DFT results

[r2SCAN ΔSCF] InGaZnO4 (amorphous), O atom (of a hydroxyl; neighbours Ga at 2.15 Å (which has 3 O), In at 2.30 Å (5 O), In at 2.40 Å (6 O); H at 0.973 Å; 0.97 Å from the defect) at interstitial H (charge -1; as a hydroxyl; nearest metals In at 2.5 Å, Ga at 2.6 Å, Ga at 2.7 Å, In at 2.8 Å and Ga at 2.9 Å) (remark: a learned potential made the glass; metals trap two of the electrons, and in HSE06 such forms are almost never as stable as charge +1; without the cell's charged background, about 0.2 eV higher per unit of positive charge): O 1s core-level shift (CLS) from the mean O binding energy in the pristine film = 1.62 eV
[HSE06 ΔSCF on r2SCAN+rVV10 geometries] α-cristobalite SiO2(101) slab terminated by 2.4 Me3SiO and 2.4 OH groups per nm² of surface, O atom (in a molecule with no bond to the surface; bonded to H and C; donating an H bond to O) of intact adsorbed acetylacetone (enol), adsorbed at an areal density of 0.61/nm² (remark: not checked against measurements; one of several forms of this termination; at best metastable, as a reacted form is lower): core-level O 1s binding-energy shift (relative to O bonded to H and C in gaseous Hacac) = -0.20 eV
[HSE06 ΔSCF] nitrogen-containing SiO2 on the (001) surface of silicon, O atom (bonded to 2 Si at 1.63 to 1.65 Å with an angle of 153°; 3.2 Å from the defect's centre; 0.9 Å into the amorphous SiO2 from the interface) at an N dangling bond (backed by two Si) with Se in place of the N (charge 0; 2.1 Å into the amorphous SiO2 from the interface) in a stack (remark: atoms' shifts narrowly missed their lab check; one small model of the interface): O 1s CLS vs. the same atom with the defect absent = 0.12 eV
[LAK ΔSCF on r2SCAN geometries] In-Ga-O in the amorphous phase (In:Ga at. ratio 1:2), O atom (neighbours Ga at 1.80 Å (which has 4 O), Ga at 1.83 Å (4 O), In at 2.22 Å (4 O); 3.0 Å from the defect) at an O vacancy (charge 0; the missing O was bonded to 1 In and 3 Ga; nearest metals In at 1.8 Å, Ga at 1.9 Å, Ga at 2.3 Å, Ga at 2.3 Å and Ga at 3.2 Å) (remark: not checked against measurements; a learned potential made the glass): O 1s core-level shift (CLS) from the mean O binding energy in the pristine film = -0.01 eV
[PBEsol ΔSCF on r2SCAN geometries] α-Al2O3 [R-3c], Ge on Al's site next to a vacancy of Al, charge -2, atom: O with 3 Al at 1.76 to 1.84 Å, 2.1 Å from the defect (remark: such values missed their lab check): O 1s core-level shift relative to the perfect crystal = -1.63 eV
[r2SCAN ΔSCF on HSE06 geometries] overlayer of Al2O3 on (001)-oriented In0.5Ga0.5As terminated by arsenic atoms, added O atom (bonded to 1 H at 0.97 Å, 1 Ga at 1.93 Å and 1 In at 2.45 Å; 2.9 Å into the In0.5Ga0.5As from the interface) at O on As's site with added H (charge +2; 3.0 Å into the In0.5Ga0.5As from the interface) in a stack (remark: atoms' shifts narrowly missed their lab check; one small model of the interface; the alloy is an ordered stand-in; includes this model's interface dipole): O 1s XPS peak shift toward higher binding energy from the average position inside the amorphous Al2O3 before the defect is introduced = -0.49 eV
[r2SCAN ΔSCF] monoclinic HfO2 [P2_1/c], carbon–hydrogen complex (C_O–H_i), charge +3, on the O site with 3 Hf at 2.04 to 2.14 Å, atom: O with 1 C at 1.46 Å and 3 Hf at 2.20 to 2.32 Å, 1.5 Å from the defect (remark: such values missed their lab check): O 1s binding energy shift with respect to the corresponding site in the pristine bulk = 2.58 eV, O 1s core-level shift with respect to the site-averaged pristine bulk value = 2.82 eV, initial-state O 1s binding-energy shift with respect to the corresponding site in the pristine crystal = 2.36 eV, core-hole screening component of the oxygen 1s XPS chemical shift vs. the same crystallographic site in the defect-free crystal = 0.22 eV
[HSE06 ΔSCF on r2SCAN geometries] bixbyite In2O3, substitutional phosphorus on the oxygen site (P_O), charge +1, atom: O with 1 P at 1.70 Å and 2 In at 2.21 to 2.23 Å, 1.7 Å from the defect (remark: such values missed their lab check): O 1s core-level shift relative to the perfect crystal = 1.51 eV
[PBEsol ΔSCF on r2SCAN geometries] wurtzite ZnO, lithium–silicon complex (Li_Zn–Si_Zn), charge +1, atom: O with 1 Si at 1.64 Å, 2 Zn at 2.06 Å and 1 Li at 2.22 Å, 1.6 Å from the defect (remark: such values missed their lab check): O 1s core-level shift relative to the perfect crystal = 1.31 eV
[r2SCAN ΔSCF] amorphous In-Ga-Zn oxide (In:Ga:Zn = 5:1:6), O atom (neighbours Zn at 1.96 Å (which has 3 O), Zn at 1.97 Å (4 O), In at 2.11 Å (5 O), In at 2.16 Å (5 O); 2.71 Å from the defect) at an O vacancy (charge 0; the missing O was bonded to 2 In and 2 Zn; nearest metals Zn at 1.7 Å, In at 1.8 Å, In at 2.0 Å, Zn at 2.4 Å and Zn at 3.1 Å) (remark: not checked against measurements; a learned potential made the glass): O 1s core-level shift (CLS) from the mean O binding energy in the pristine film = 0.87 eV
[PBEsol ΔSCF on HSE06 geometries] m-phase HfO2(001) on an amorphous SiO2 layer, O atom (bonded to 1 Si at 1.57 Å and 1 Hf at 1.95 Å with an angle of 165°; 2.6 Å from the defect's centre; 0.7 Å into the amorphous SiO2 from the interface) at an O vacancy (charge -2; 1.8 Å into the monoclinic HfO2 from the interface) in a stack (remark: atoms' shifts narrowly missed their lab check; one small model of the interface): O 1s CLS vs. the same atom with the defect absent = -0.54 eV, initial-state contribution to the O 1s core-level shift relative to the same atom without the defect = -0.34 eV, ΔEB^final(O 1s), screening term only, vs. the same atom without the defect = -0.20 eV
[LAK ΔSCF on r2SCAN geometries] amorphous InGaZnO_x (In/Ga/Zn molar ratio 1/3/2), O atom (neighbours Ga at 1.85 Å (which has 4 O), Ga at 1.86 Å (4 O), In at 2.30 Å (6 O); 2.38 Å from the defect) at an O vacancy (charge 0; the missing O was bonded to 1 In and 3 Ga; nearest metals Ga at 1.4 Å, Ga at 1.5 Å, Ga at 2.4 Å, In at 2.4 Å and Ga at 3.2 Å) (remark: not checked against measurements; a learned potential made the glass): O 1s core-level shift (CLS) from the mean O binding energy in the pristine film = 0.68 eV